Crystal  System  Functional  Remark  Result
a-HfO₂ with an OH site density of 6.7 sites/nm²  reaction O-H* + Hf(NEtMe)4 → O-Hf(NEtMe)3* + HNEtMe (Hf(NEtMe)4 = tetrakis(ethylmethylamido)hafnium) at a full inhibitor layer of trimethoxy(propyl)silane (bound by Si(nPr)(OMe)3 + H* → SiC5H13O2* + CH4O; 2.5 per nm²), less one molecule per cell,, 1.19 nm² cell, gas at 10 Pa  transition-state theory on rev-vdW-DF2//r²SCAN+rVV10  not checked against measurements; one patch of a glass that a learned potential made; with estimated vibrations  log10 of the reverse rate constant in s⁻¹ (250 °C) 3.2; log10 of the reaction probability per collision (250 °C) -16.4
clean (100) surface of TiN  reaction Ru(chd)(CO)3 → Ru(chd)(CO)2* + CO* (Ru(chd)(CO)3 = tricarbonyl(1,3-cyclohexadiene)ruthenium) at a full inhibitor layer of acetic acid (bound by AcOH → C2H3O2* + ½ H2; 5.6 per nm²), less one molecule per cell,, 1.78 nm² cell, gas at 10 Pa  transition-state theory on optB88-vdW//r²SCAN+rVV10  not checked against measurements; from a constrained structure, not a true saddle; its electronic state is in doubt; with estimated vibrations  log10 of the reverse rate constant in s⁻¹ (250 °C) 7.4
bare Cu(111)  reaction [C5H7O2]* + Zr(NMe2)4 → NMe2* + [C5H7O2]Zr(NMe2)3* (Zr(NMe2)4 = tetrakis(dimethylamido)zirconium) at a full inhibitor layer of acetylacetone (enol) (bound by Hacac → C5H7O2* + ½ H2; 2.7 per nm²), less one molecule per cell,, 1.48 nm² cell, gas at 10 Pa  transition-state theory on rev-vdW-DF2//r²SCAN+rVV10  not checked against measurements; a product has no bond to the surface, and might desorb; from a constrained structure, not a true saddle; with estimated vibrations  log10 of the reverse rate constant in s⁻¹ (250 °C) 5.6
bare Pt(111)  reaction [C2H3O2]* + HfCl4 → Cl* + [C2H3O2]HfCl3* at a full inhibitor layer of acetic acid (bound by AcOH → C2H3O2* + ½ H2; 7.2 per nm²), 1.67 nm² cell, gas at 10 Pa  transition-state theory on rev-vdW-DF2//r²SCAN+rVV10  not checked against measurements; an inhibitor lifts off the surface, over an unknown barrier; an unconfirmed saddle; includes a rearrangement of the surface; with estimated vibrations  log10 of the reverse rate constant in s⁻¹ (250 °C) 2.9; log10 of the forward rate per site in s⁻¹, ignoring the reverse reaction (250 °C) 3.5
wurtzite CoO(0001) with 5.7 bridging OH per nm² (a model of cobalt's native oxide)  reaction OH* + aniline → NHPh* + H2O, 1.40 nm² cell, gas at 10 Pa  transition-state theory on rev-vdW-DF2//r²SCAN+rVV10  this method missed its lab check on sticking probabilities; this method nearly closes the oxide's gap  log10 of the reverse rate constant in s⁻¹ (250 °C) 12.9; log10 of the reaction probability per collision (250 °C) -1.2
a-Al₂O₃ with an OH site density of 7.2 sites/nm²  reaction O-H* + SiMe2(nOct)(NMe2) → O-SiMe2(nOct)* + HNMe2 (SiMe2(nOct)(NMe2) = (dimethylamino)dimethyl(octyl)silane), 2.22 nm² cell, gas at 10 Pa  transition-state theory on r²SCAN+rVV10  this method missed its lab check on sticking probabilities; a lower path may exist; one patch of a glass that a learned potential made; the slab has a lower form  log10 of the reverse rate constant in s⁻¹ (250 °C) -0.3; log10 of the reaction probability per collision (250 °C) -5.5
bare C54 TiSi₂(001) surface  reaction Mo(MeCp)(CO)2(NO) → O* + C8H7MoNO2* (Mo(MeCp)(CO)2(NO) = dicarbonyl(methylcyclopentadienyl)(nitrosyl)molybdenum), 1.57 nm² cell, gas at 10 Pa  transition-state theory on optB88-vdW//r²SCAN+rVV10  r2SCAN+rVV10 missed its lab check on sticking probabilities; other bonds change too; the slab has a lower form  log10 of the reverse rate constant in s⁻¹ (250 °C) -13.2; log10 of the reaction probability per collision (250 °C) 0.0
bare Ru(0001) surface  reaction RuCp2 → C10H9Ru* + H* (by C-H scission; RuCp2 = bis(cyclopentadienyl)ruthenium) at a full inhibitor layer of (dimethylamino)trimethylsilane (bound by SiMe3(NMe2) → SiC5H14N* + ½ H2; 1.9 per nm²), less one molecule per cell,, 1.57 nm² cell, gas at 10 Pa  transition-state theory on r²SCAN+rVV10  not checked against measurements; other bonds change too; the inhibitors move aside, over an unknown barrier; with estimated vibrations  log10 of the reverse rate constant in s⁻¹ (250 °C) 8.8; log10 of the reaction probability per collision (250 °C) 0.0
a-SiO₂ with an OH site density of 4.1 sites/nm²  reaction [C4H9O3P]H* + Hf(OtBu)4 → [C4H9O3P]Hf(OtBu)3* + tBuOH (Hf(OtBu)4 = tetrakis(tert-butoxo)hafnium) at a full inhibitor layer of butylphosphonic acid (bound by BuPO3H2 + OH* → PC4H10O3* + H2O; 3.4 per nm²), 1.45 nm² cell, gas at 10 Pa  transition-state theory on rev-vdW-DF2//r²SCAN+rVV10  not checked against measurements; a chelated product may be lower; from a constrained structure, not a true saddle; one patch of a glass that a learned potential made; the slab has a lower form; the top may be a constrained point on the way into the layer; with estimated vibrations  log10 of the reverse rate constant in s⁻¹ (250 °C) 12.5
bare W(110)  reaction Hf(NMe2)4 → C8H23HfN4* + H* (by C-H scission; Hf(NMe2)4 = tetrakis(dimethylamido)hafnium) at a full inhibitor layer of 2,2,6,6-tetramethyl-3,5-heptanedione (enol) (bound by Hthd → C11H19O2* + ½ H2; 1.3 per nm²), 1.48 nm² cell, gas at 10 Pa  transition-state theory on optB88-vdW//r²SCAN+rVV10  not checked against measurements; other bonds change too; with estimated vibrations  log10 of the reverse rate constant in s⁻¹ (250 °C) 5.5
AlN(0001) surface terminated by NH₂ on three quarters of the top Al and by NH₃ on the remaining quarter  reaction N-H* + MoO2Br2 → N-MoO2Br* + HBr, 1.00 nm² cell, gas at 10 Pa  transition-state theory on HSE06-D3(BJ)//r²SCAN+rVV10  r2SCAN+rVV10 missed its lab check on sticking probabilities; the adsorbed by-product has given its proton to another atom; the polar slab has an unscreened field  log10 of the reverse rate constant in s⁻¹ (250 °C) 10.4
OH-terminated disordered RuO₂ layer on Ru(0001) at 3.8 OH/nm², modelling native ruthenium oxide  reaction Ru(EtCp)2 → C14H17Ru* + H* (by C-H scission, on the surface's metal atoms; Ru(EtCp)2 = bis(ethylcyclopentadienyl)ruthenium) at a full inhibitor layer of (dimethylamino)trimethylsilane (bound by SiMe3(NMe2) + H* → SiC3H9* + C2H7N; 2.5 per nm²), less one molecule per cell,, 1.57 nm² cell, gas at 10 Pa  transition-state theory on r²SCAN+rVV10  not checked against measurements; from a constrained structure, not a true saddle; one patch of a glass that a learned potential made; other bonds change too; with estimated vibrations  log10 of the reverse rate constant in s⁻¹ (250 °C) 11.0
bare Mo(110)  reaction MoCl5 → MoCl4* + Cl* at a full inhibitor layer of phenol (bound by phenol → C6H5O* + ½ H2; 2.6 per nm²), 1.54 nm² cell, gas at 10 Pa  transition-state theory on r²SCAN+rVV10  not checked against measurements; each molecule is taken to wait as the bound ion; with estimated vibrations  log10 of the reverse rate constant in s⁻¹ (400 °C) 12.1
Cu₂O(100) model of the Cu native oxide, with 5.6 bridging OH sites per nm²  reaction [C4H9O3P]H* + Hf(NMe2)4 → [C4H9O3P]Hf(NMe2)3* + HNMe2 (Hf(NMe2)4 = tetrakis(dimethylamido)hafnium) at a full inhibitor layer of butylphosphonic acid (bound by BuPO3H2 + OH* → PC4H10O3* + H2O; 5.6 per nm²), less one molecule per cell,, 1.43 nm² cell, gas at 10 Pa  transition-state theory on r²SCAN+rVV10  not checked against measurements; a higher saddle may lie on the way; a surface atom is drawn up, over an unknown barrier; from a constrained structure, not a true saddle; includes a rearrangement of the surface; its electronic state is in doubt; other bonds change too; the reference layer relaxed to a lower form; the top may be a constrained point on the way into the layer; with estimated vibrations  log10 of the reverse rate constant in s⁻¹ (250 °C) -8.0
a-Ta₂O₅ with an OH site density of 4.7 sites/nm²  reaction [C6H6N]* + MoCl5 → Cl* + [C6H6N]MoCl4* at a full inhibitor layer of aniline (bound by aniline + OH* → C6H6N* + H2O; 3.9 per nm²), 1.27 nm² cell, gas at 10 Pa  transition-state theory on optB88-vdW//r²SCAN+rVV10  not checked against measurements; from a constrained structure, not a true saddle; in the adsorbed product the ligand only bridges to the surface; one patch of a glass that a learned potential made; the slab has a lower form; the top may be a constrained point on the way into the layer; with estimated vibrations  log10 of the reverse rate constant in s⁻¹ (400 °C) 11.0